Calculated properties

With hybrid DFT (HSE06), we obtain for tetragonal AlC2Ti (P4/mmm) a density of states within about 0.2 eV of the Fermi level of 0.447 states/eV per atom, a mean Fermi velocity of 4.772 10⁵ m/s, a shear modulus (Hill average) of 117.0 GPa, a Young's modulus (Hill average) of 301.2 GPa, an elastic constant C11 of 376.2 GPa and an elastic constant C12 of 190.8 GPa.

Calculations on cubic PPdSc (F-43m) with WC yield an electron effective mass of 0.60 m_e.

Calculations on Ba2Rh2Si3Ge3 (C2) (-2.25% uniaxial strain along [001]) with PET-OMAD-S (machine-learned potential) yield a volume of 19.6 Å³/atom.

Calculations on monoclinic CaCd2Cs2S4 (C2/m) (lattice parameters set to Cs2CaCd2Se4 values) with evGW0@r2SCAN yield a calculated band gap of 3.39 eV.

With DFT-LDA, we obtain for tetragonal LiNSSr2 (P4/mmm) (remark: doubtful: the gap is so narrow that the bands may be crossed or inverted) a calculated band gap of 0.05 eV.

With LAK, we obtain for tetragonal CdLi2MgP2 (P-4m2) a volume of 18.8 Å³/atom.

Calculations on Sc2SnO5 (Cmc21) with DFT (r2SCAN) yield a formation energy of -2.97 eV/atom.

Calculations on tetragonal O8ScV2Y (I-4m2) with DFT (r2SCAN) yield a density of 4.002 g/cm³, a mean distance to the nearest neighbour of 1.796 Å, a lattice constant a of 6.977 Å, a lattice constant c of 6.202 Å, a mean distance from Y to its 8 nearest neighbours of 2.343 Å and a mean distance from Sc to its 8 nearest neighbours of 2.277 Å.

Calculations on CdZn3S4 (Amm2) with DFT (r2SCAN) yield a density of 4.328 g/cm³, a mean distance to the nearest neighbour of 2.358 Å, a lattice constant a of 3.884 Å, a lattice constant b of 7.803 Å, a lattice constant c of 11.06 Å and a mean distance from the Cd site to its 4 nearest neighbours of 2.492 Å.

Calculations on Mg2SCl2 (P-3m1) with rev-vdW-DF2 yield a lowest optical phonon at the zone centre (negative if imaginary) of 98.14 cm⁻¹, a mean lattice thermal conductivity at 300 K of 5.853 W/(m K), a lattice thermal conductivity across the c axis at 300 K of 8.091 W/(m K) and a mean lattice thermal conductivity at 300 K with a single isotope of each element of 5.962 W/(m K).

With DFT (PBEsol), we obtain for orthorhombic CdMg3Se4 (Cmmm) a formation energy of -1.05 eV/atom.

Calculations on orthorhombic Al2Te5 (Cmc21) (-1% biaxial strain parallel to (001)) with HSE06+D3 yield a calculated band gap of 1.63 eV.

With LAK, we obtain for trigonal InN2Sc (P3m1) a formation energy of -1.02 eV/atom.

With DD-r2SCANH, we obtain for Al5P4As (Imm2) a calculated smallest direct gap of 2.340 eV.

With DFT (PBEsol), we obtain for Sr2YAgSe4 (P2/m) a bulk modulus of 56 GPa.

With MACE-MPA-0 (machine-learned potential), we obtain for hexagonal InNV2 (P63/mmc) a shear modulus (Hill average) of 51.38 GPa, a Young's modulus (Hill average) of 133.5 GPa, an elastic constant C11 of 180.0 GPa, an elastic constant C12 of 51.87 GPa, an elastic constant C13 of 73.31 GPa and an elastic constant C33 of 266.1 GPa.